formula & system & theory & remark & defect level (+1/0) above E_V of 4H-SiC [eV] \\
\hline
near-interfacial O_i defect in the SiO₂-on-4H-SiC(11̄00) structure & 0.1 Å inside a-SiO₂ from interface 2, Si coordination number 3 (q = +2) and 2 (q = -2) & TASK & one site in one model; includes a wider rearrangement of the stack; the defect moves or rebonds away from this site; the same calculation in HSE06 missed its lab check & 1.07 \\